| crystal | case | functional | remark | result |
|---|---|---|---|---|
| anatase TiO2 with 1 Zn for Ti and 1 O vacancy in 8 formula units | lowest arrangement found, stress-free, space group Cm, the ideal anatase cell's axes a ≤ b, single domain at 0 K and fixed strain | PBEsol | the same calculation in r2SCAN+rVV10 missed its lab check; seems to include a switch that may be irreversible; the cell is polar, so this may be a frozen ferroelectric's response | large-signal permittivity along b over ±1 MV/cm 90.4; induced polarisation along the b axis at 1 MV/cm, in the stiffer sense 3.91 μC/cm2; stored energy density U under an electric field of 1 MV/cm in the less polarizable sense along b 1.82 J/cm³; induced polarization ΔP at E = 1 MV/cm in the more polarizable sense of b 11.93 μC/cm2; stored energy density ∫E dP from 0 to 1 MV/cm along b, on the softer side of the P–E curve 4.28 J/cm³ |
| perovskite-structured GdScO3 | -2% biaxially strained (001) film, P21/m structure, pseudo-cubic axes a ≤ b, single-domain fixed-strain response at 0 K | LDA | not checked against measurements | cross-plane relative permittivity εr from the D–E chord between ±1 MV/cm 26.7; induced OOP polarization at a bias field of 1 MV/cm 2.28 μC/cm2; ESD (1 MV/cm, field normal to film) 1.13 J/cm³ |
| perovskite CaTiO3:La,Ga (2 La_Ca + 2 Ga_Ti per 8 f.u.) | one quasi-random cell, stress-free, space group Pm, pseudocubic axes a ≤ b ≤ c, single domain at 0 K and fixed strain | LDA | the same calculation in r2SCAN+rVV10 missed its lab check; the perovskite cell's tilts and polarity may come from its cation order; the cell is polar, so this may be a frozen ferroelectric's response; r2SCAN+rVV10 overestimates undoped CaTiO3's permittivity | large-signal permittivity along b over ±1 MV/cm 98.0; induced polarisation along the b axis at 1 MV/cm, in the stiffer sense 8.21 μC/cm2; stored energy density U under an electric field of 1 MV/cm in the less polarizable sense along b 3.54 J/cm³; induced polarization ΔP at E = 1 MV/cm in the more polarizable sense of b 8.97 μC/cm2; stored energy density ∫E dP from 0 to 1 MV/cm along b, on the softer side of the P–E curve 3.85 J/cm³ |
| rutile-structured TiO2 with Al-for-Ti and F-for-O substitutions (1 and 1, respectively, per 8-f.u. supercell) | lowest-energy configuration found, (101) film epitaxially strained to SnO2, space group P1, ideal rutile axes, single domain at 0 K and constant strain | LDA | the same calculation in r2SCAN+rVV10 missed its lab check; for one orientation of the dopants; the cell is polar, so this may be a frozen ferroelectric's response; undoped rutile TiO2 comes out much too soft | cross-plane relative permittivity εr from the D–E chord between ±1 MV/cm 92.6; P_ind normal to the film (E = 1 MV/cm, stiffer sense) 8.00 μC/cm2; stored energy density U (E = 1 MV/cm, out of plane, stiffer polarity) 4.03 J/cm³ |
| 8-formula-unit BaTiO3 perovskite supercell with 6 Zr substituted for Ti | single SQS cell clamped at its stress-free shape and volume, P4mm space group, pseudocubic setting with a ≤ b ≤ c, one domain, T = 0 K | r²SCAN+rVV10 with PBEsol's Born charges and ε∞ | not checked against measurements; the cell is polar, so this may be a frozen ferroelectric's response; its symmetry isn't settled | large-signal permittivity along b over ±1 MV/cm 88.7; P(1 MV/cm) − P(0) along b 7.77 μC/cm2; energy stored per unit volume in a 1 MV/cm field parallel to b 3.52 J/cm³ |
| perovskite-structured BaSnO3 | (001) film at +3% biaxial strain, space group Fmmm, pseudocubic axes a ≤ b, single domain at 0 K and fixed strain | r²SCAN+rVV10 with PBEsol's Born charges and ε∞ | not checked against measurements; its symmetry isn't settled | cross-plane relative permittivity εr from the D–E chord between ±1 MV/cm 17.1; induced OOP polarization at a bias field of 1 MV/cm 1.42 μC/cm2; ESD (1 MV/cm, field normal to film) 0.72 J/cm³ |
| Ruddlesden-Popper Sr3Ti2O7 | (001) film clamped to the lattice of SrVO3, space group Ccce, the ideal Ruddlesden-Popper cell's axes a ≤ b, single domain at 0 K and fixed strain | r²SCAN+rVV10 with PBEsol's Born charges and ε∞ | this method missed its lab check | cross-plane relative permittivity εr from the D–E chord between ±1 MV/cm 34.2; induced OOP polarization at a bias field of 1 MV/cm 2.94 μC/cm2; ESD (1 MV/cm, field normal to film) 1.47 J/cm³ |
| anatase TiO2 supercell of 8 formula units with 1 Ti replaced by Ba and 2 H added interstitially | most stable configuration found, cell and ions fully relaxed, P1 symmetry, ideal anatase axes (a ≤ b), single-domain response at fixed strain, T = 0 K | LDA | the same calculation in r2SCAN+rVV10 missed its lab check | effective dielectric constant along the a axis over a ±1 MV/cm field range 38.5; P(1 MV/cm) − P(0) along a in the stiffer sense 3.27 μC/cm2; Wst (1 MV/cm, E ∥ a, stiffer sense) 1.62 J/cm³; P(1 MV/cm) − P(0) along a in the softer sense 3.37 μC/cm2; energy stored per unit volume at 1 MV/cm along a, in the more easily polarised sense 1.69 J/cm³ |